## rhombohedral In1 O6 Sb1 Zn2 (space group R3)
r2SCAN meta-GGA results
rms thermal displacement of Zn atoms parallel to c at 298 K: 0.099 Å
root-mean-square displacement of zinc perpendicular to the c axis at 298 K: 0.075 Å
rms thermal displacement of In atoms parallel to c at 298 K: 0.068 Å
root-mean-square displacement of indium perpendicular to the c axis at 298 K: 0.062 Å
rms thermal displacement of Sb atoms parallel to c at 298 K: 0.058 Å
root-mean-square displacement of antimony perpendicular to the c axis at 298 K: 0.055 Å

## orthorhombic S1 Sn1 (space group Cmc2_1)
r2SCAN+rVV10 and r2SCAN results
largest squared electromechanical coupling factor for thickness-shear vibration: 23.2 %
largest effective transverse piezoelectric coefficient of a clamped film: 2.02 C/m²
maximum harvesting FOM (e_31,f)²/(ε_0ε_r): 10.4 GPa

## trigonal Ba3 Ge6 N4 O9 (space group P3)
r2SCAN meta-GGA results
main Raman peak position: 827 cm-1
area fraction of the most intense Raman line in per cent: 14
absolute Raman scattering efficiency of the strongest line: 68 ×10⁻⁹ per cm per sr
Raman efficiency (total): 490 ×10⁻⁹ per cm per sr
⟨ε_∞⟩: 3.46

## orthorhombic F1 O3 P1 Rb2 (space group Pnma), holes
HSE06 with spin–orbit coupling results
remark: The holes are so heavy that they may hop rather than move in bands, which the calculation assumes
S (600 K, doping 1e+18 cm⁻³): 772 μV K⁻¹
S (600 K, doping 1e+19 cm⁻³): 573 μV K⁻¹
S (600 K, doping 1e+20 cm⁻³): 375 μV K⁻¹
S (600 K, doping 1e+21 cm⁻³): 175 μV K⁻¹

## cubic K2PtBr6 (space group Fm-3m), electrons
HSE06 with spin–orbit coupling results
S (600 K, doping 1e+18 cm⁻³): -574 μV K⁻¹
S (600 K, doping 1e+19 cm⁻³): -376 μV K⁻¹
S (600 K, doping 1e+20 cm⁻³): -189 μV K⁻¹
S (600 K, doping 1e+21 cm⁻³): -56 μV K⁻¹

## Mg2TaN3 (space group C2/c), holes
HSE06 with spin–orbit coupling results
S (300 K, doping 1e+18 cm⁻³): 442 μV K⁻¹
S (300 K, doping 1e+19 cm⁻³): 249 μV K⁻¹
S (300 K, doping 1e+20 cm⁻³): 91 μV K⁻¹
S (300 K, doping 1e+21 cm⁻³): 27 μV K⁻¹

## hexagonal Ni6 Si4 Y1 (space group P-6m2)
r2SCAN meta-GGA results
electron-phonon resistivity at 300 K: 24.0 uOhm cm

## Fe3Al2Si4 (space group Cmcm)
r2SCAN with spin–orbit coupling results
remark: The undoped crystal's own electrons and holes change the coefficient by 10 μV/K or more up to 10²¹ per cm³ at 300 K, up to 10²¹ at 600 K and up to 10²¹ at 900 K, and the second set's often at heavier doping and lower temperature too. Those values hang on the overlap, and on giving electrons and holes the same relaxation time
thermopower S (undoped, c direction, 300 K): 8 μV K⁻¹
thermopower S (undoped, c direction, 600 K): 7 μV K⁻¹
thermopower S (undoped, c direction, 900 K): 3 μV K⁻¹

## monoclinic Cu2 Ga2 S3 Te1 (space group C2)
r2SCAN meta-GGA results
elastic stiffness constant C46: -0.3 GPa

## InSbSe4 (space group P2/m), holes
HSE06 with spin–orbit coupling results
max. power factor/τ (Seebeck magnitude ≥ 100 μV/K, T = 300 K): 8.6 ×10¹⁰ W/(m K² s)

## monoclinic O6 Si2 Sr1 V1 (space group C2/c)
r2SCAN+U results
Sr-projected ⟨ω_ph⟩: 143 cm-1
V-projected ⟨ω_ph⟩: 257 cm-1
Si-projected ⟨ω_ph⟩: 583 cm-1
O-projected ⟨ω_ph⟩: 504 cm-1

## K2SnO2 (space group P212121)
r2SCAN meta-GGA results
elastic stiffness constant C11: 52.5 GPa
elastic stiffness constant C12: 16.0 GPa
elastic stiffness constant C13: 7.8 GPa
elastic stiffness constant C22: 55.5 GPa
elastic stiffness constant C23: 12.9 GPa
elastic stiffness constant C33: 45.0 GPa